Simulation summary

Crystal  Space group  System  Theory  Remark  Cleavage energy [J m-2]
Hf3 S1 Se3 Te2  Cm  2D form, 1L  r2SCAN+D3(BJ)  -  0.32
tetradymite-type Bi₂Se₂Te  -  2D form, 1L  PBE+D3(BJ)  -  0.43
alpha-GeSe  Pnma  sheet, 4 layers  rev-vdW-DF2  doubtful  0.45
Hf1 Se6 Sn1 Zr1  Cm  2D form, 2-layer  PBE+D3(BJ)  -  0.40
ordered W₀.₅Mo₀.₅Te₂  Cm  2D form, 1L  PBE+D3(BJ)  -  0.59
S1 Te1 W1  C2/m  2D form, 1L  PET-OMat-S+D3(BJ) (machine-learned potential)  -  0.54
Hf2 S4 Se2 Zr1  C2/m  2D form, 2-layer  MACE-MPA-0+D3(BJ) (machine-learned potential)  -  0.44
ordered In₀.₅Ga₀.₅Se  P6₃mc  2D form, 1L  PBE+D3(BJ)  -  0.30
Sr1 Te6 Zr1  Amm2  2D form, 1L  PBE+D3(BJ)  -  0.54
ordered TiNCl₀.₅Br₀.₅  Pmm2  2D form, 1L  MACE-MPA-0+D3(BJ) (machine-learned potential)  -  0.32
Mo1 Re1 S4  Cm  2D form, 2-layer  LDA  -  0.38
TaSnSe4  P2/m  sheet, 2 layers  LDA  doubtful: the cells may differ in a second way, such as a distortion that only some of them made, so their differences needn't come from the stated change  0.35
ordered ZrSnS₂.₅Se₁.₅  Pm  2D form, 1L  PBE+D3(BJ)  -  0.38
W2ReS6  Cm  sheet, 2 layers  PBE+D3(BJ)  -  0.62
Ge1 Sb2 Se1 Te3  R3m  2D form, 1L  LDA  -  0.32
ordered MoS₁.₅Se₀.₅  P2₁/m  2D form, 2-layer  PET-OMat-S+D3(BJ) (machine-learned potential)  -  0.53
VCrO2Cl2  Pmm2  sheet, 1 layer  LDA+U  -  0.19
ordered In₀.₅Ga₀.₅S  R3m  2D form, 1L  PBE+D3(BJ)  -  0.31
hafnium ditelluride (HfTe₂)  P3̄m1  2D form, 4-layer  PBE+D3(BJ)  -  0.55
ordered W₀.₅Mo₀.₅S₂  Pmma  2D form, 1L  PET-MAD-S 1.6+D3(BJ) (machine-learned potential)  -  0.48
ScSbSe2Te  R3m  sheet, 3 layers  MACE-MPA-0+D3(BJ) (machine-learned potential)  -  0.58
InSbTe3  R3m  sheet, 1 layer  PBE+D3(BJ)  -  0.46
3R-molybdenum diselenide  -  2D form, 2-layer  LDA  -  0.21
Al2SeS  P63mc  sheet, 3 layers  PBE+D3(BJ)  -  0.28
Nb1 S1 Se1  P6₃mc  2D form, 3-layer  PBE+rVV10L  doubtful: it includes the strain energy of another functional's geometry  0.30
ordered Hf₀.₅Ti₀.₅SSe  Pm  2D form, 2-layer  PBE+D3(BJ)  -  0.47
ordered MoS₁.₂₅Se₀.₂₅Te₀.₅  Cm  2D form, 2-layer  MACE-MPA-0+D3(BJ) (machine-learned potential)  -  0.52
Fe1 P1 Se3  R3̄  2D form, 1L  PBE+D3(BJ)  doubtful  0.48
Cr1 Mo1 O5 S1  Pm  2D form, 2-layer  PBE+D3(BJ)  doubtful  0.31
InGaO2  R3m  sheet, 4 layers  PET-MAD-S 1.6+D3(BJ) (machine-learned potential)  -  0.63
ordered GaSe₀.₅S₀.₅  C2/m  2D form, 1L  SevenNet-l3i5+D3(BJ) (machine-learned potential)  -  0.30
Nb1 P1 Sc1 Te2  R3m  2D form, 1L  PBE+D3(BJ)  -  0.62